Simulation summary

Mg14SiTe16 (Cmm2), Ag interstitial defect
functional: r2SCAN+rVV10
remark: in a cell of 31 atoms
effective volume of one added silver atom: 23.9 Å³

rutile GeO2 (P42/mnm), interstitial Ag
functional: r2SCAN meta-GGA
effective volume of one added silver atom: 31.5 Å³
change in total magnetic moment of the cell on adding one Ag atom: 0.00 μB

GaF3 (Cmcm), interstitial Ag
functional: r2SCAN meta-GGA
effective volume of one added silver atom: 6.5 Å³
change in total magnetic moment of the cell on adding one Ag atom: 0.81 μB

Cd6SnSe4S4 (P-42m), Ag interstitial defect
functional: r2SCAN+rVV10
effective volume of one added silver atom: 23.6 Å³
change in total magnetic moment of the cell on adding one Ag atom: 0.00 μB